Computed values

ZrO2 [Pca21], +1% biaxial strain in the (001) plane; DFT (PBEsol); mh* (harmonic average over directions) 1.897 m₀; E(ε) − E(0) 3.001 meV atom⁻¹; ⟨σ∥⟩ (tension positive) 4.196 GPa
Pb2SnTiO6 [Pmm2]; DFT (PBEsol) (remark: doubtful); mh* (harmonic average over directions) 0.541 m₀
Al4AsSb3 [I-42m], -1.2% biaxial strain parallel to (001); PBE+D3(BJ); mh* (harmonic average over directions) 0.192 m₀
MoSeTe [Pmmn]; DFT-LDA; mh* (harmonic average over directions) 1.478 m₀
Ge3As4 [P31c]; r2SCAN meta-GGA; mh* (harmonic average over directions) 0.467 m₀
Mo3WS8 [Imm2], under uniaxial strain of +0.5% in the [100] direction; r2SCAN meta-GGA; mh* (harmonic average over directions) 0.658 m₀
YScInN3 [Imm2]; BLYP (remark: doubtful); mh* (harmonic average over directions) 0.662 m₀
WMoS3Se [P3m1], -1% biaxial strain in the (0001) plane; optB88-vdW; mh* (harmonic average over directions) 0.851 m₀; E(ε) − E(0) 3.219 meV atom⁻¹; ⟨σ∥⟩ (tension positive) -2.754 GPa
Ti2Si3C5 [R3m], +1.2% biaxial strain parallel to (0001); DFT (PBEsol) (remark: doubtful); mh* (harmonic average over directions) 1.822 m₀
TiSiO4 [P-6m2], uniaxial ε_[1-100] = +3%, ε⊥ = 0; DFT-LDA (remark: doubtful); mh* (harmonic average over directions) 1.701 m₀
CsBaI3 [Pm-3m]; DFT (PBEsol) (remark: doubtful); mh* (harmonic average over directions) 1.622 m₀
Pb2HfTiO6 [I4/m]; DFT (PBEsol) (remark: doubtful); mh* (harmonic average over directions) 0.657 m₀
cotunnite-type SrH2 [Pnma], -3.6% biaxial strain in the (001) plane, other dimensions held; DFT (PBE); mh* (harmonic average over directions) 2.341 m₀; E(ε) − E(0) 12.02 meV atom⁻¹; ⟨σ∥⟩ (tension positive) -3.665 GPa
beta-Zn2V2O7 [C2/m], uniaxial ε_[100] = -3.6%, ε⊥ = 0; DFT-LDA (remark: doubtful); mh* (harmonic average over directions) 2.680 m₀
AsPN2Cl4 [Cm], under uniaxial strain of +3% in the [010] direction; PBE+D3(BJ) (remark: doubtful); mh* (harmonic average over directions) 3.488 m₀
LaBiAl2O6 [Fm-3m]; RPBE (remark: doubtful); mh* (harmonic average over directions) 1.328 m₀
Cs2Pt3S2Se2 [Fmm2], under uniaxial strain of -1.5% in the [100] direction; DFT-LDA; mh* (harmonic average over directions) 1.071 m₀
Al2PAs [R3m], under uniaxial strain of +1.5% in the [0001] direction; DFT-LDA; mh* (harmonic average over directions) 0.279 m₀; E(ε) − E(0) 2.118 meV atom⁻¹; σ_uniaxial (tensile > 0) 2.144 GPa
Ga3AlB2N6 [Cm], pressure: 4 GPa; DFT (PBEsol); mh* (harmonic average over directions) 0.685 m₀
ScNbO4 [P-4m2], pressure: 8 GPa; GLLB-SC; mh* (harmonic average over directions) 1.550 m₀
NaLuTi2O6 [Amm2], pressure: 2.5 GPa; DFT (PBE); mh* (harmonic average over directions) 1.543 m₀
rhombohedral perovskite BiAlO3; DFT (PBEsol); mh* (harmonic average over directions) 1.536 m₀
Ga2TiO5 [C2/c], uniaxial ε_[010] = +1.6%, ε⊥ = 0; DFT (PBE) (remark: doubtful); mh* (harmonic average over directions) 1.070 m₀
Pb2BiTaO6 [Pmm2]; rev-vdW-DF2 (remark: doubtful); mh* (harmonic average over directions) 1.400 m₀
YAl4N5 [Immm]; AM05; mh* (harmonic average over directions) 0.443 m₀
α-GaPO4 [P3_121], +2.4% biaxial strain parallel to (0001); DFT (PBE) (remark: doubtful); mh* (harmonic average over directions) 5.162 m₀
rocksalt RbH [Fm-3m]; vdW-DF-cx; mh* (harmonic average over directions) 0.899 m₀
Mo4S5SeTe2 [Cm]; SCAN (remark: doubtful); mh* (harmonic average over directions) 0.927 m₀
HgZn4Te5 [I-4]; DFT (PBE); mh* (harmonic average over directions) 0.151 m₀
Sc2InAl2N5 [I4/mmm], under uniaxial strain of +2% in the [001] direction; optB88-vdW (remark: doubtful); mh* (harmonic average over directions) 0.331 m₀
PbCd2S3 [Cc], under uniaxial strain of -2.4% in the [010] direction; RPBE; mh* (harmonic average over directions) 1.224 m₀
WMoTe4 [P-6m2]; DFT-LDA (remark: doubtful); mh* (harmonic average over directions) 1.374 m₀